Computed values

1. diamond cubic Si (Fd-3m), vacancy of Si next to interstitial O, charge +1, spin 1/2, about C2v symmetry, nucleus: Si with 4 Si at 2.35 Å, 3.86 Å from the atom with the most spin, mean of 2 alike: HSE06 spin-up minus spin-down electron count in the atom's Voronoi cell 0.003 electrons, s-orbital spin population in the atom's PAW sphere 0.001 electrons